Simulation summary

silicon in Fd-3m, cubic, periodically ordered alloy containing 1 Sn_Si per 32 Si lattice sites, electrically neutral I-43m cell of Si31Sn, tensile test along [111], fully relaxed apart from the imposed strain by r²SCAN -> interatomic distance for the most elongated Si–Si neighbor pair under 0% tensile strain 2.373 Å, interatomic distance for the most elongated Si–Si neighbor pair under 1% tensile strain 2.389 Å, interatomic distance for the most elongated Si–Si neighbor pair under 2.5% tensile strain 2.415 Å, interatomic distance for the most elongated Si–Si neighbor pair under 5% tensile strain 2.461 Å, interatomic distance for the most elongated Si–Si neighbor pair under 7.5% tensile strain 2.515 Å, interatomic distance for the most elongated Si–Si neighbor pair under 10% tensile strain 2.576 Å
melt-quenched amorphous InGaZnO4 (quench rate 270 K/ps), O atom (bonded to 3 In and 1 Ga; 2.83 Å from the defect) at an O vacancy (charge 0; the missing O was bonded to 2 In and 1 Ga; nearest metals Ga at 1.6 Å, In at 1.7 Å, In at 2.5 Å, In at 3.5 Å and In at 3.5 Å) by r²SCAN (remark: not checked against measurements; a learned potential made the glass; with the core hole its sign may differ) -> initial-state contribution to the O 1s binding energy shift from the average over O atoms in the defect-free film 0.42 eV, initial-state O 1s core-level binding energy shift relative to the same atom in the defect-free structure 0.20 eV
gas-phase ion-pair formation e⁻ + Me2CO → CH3CO⁺ + CH3⁻ + e⁻, parent molecule: acetone by r2SCAN-D4//ωB97X-D3(BJ) (remark: not checked against measurements) -> 0 K thermochemical threshold energy 10.49 eV
CH3C adlayer on the Cu(111) surface, slab cell with a surface area of 0.9 nm² by rev-vdW-DF2 (remark: at best metastable in rev-vdW-DF2) -> mean reaction energy per adsorbate for forming the adlayer from CH4(g) and H2(g), at 10.0 nm⁻² 3.26 eV, mean reaction energy per adsorbate for forming the adlayer from CH4(g) and H2(g), at 11.1 nm⁻² 3.55 eV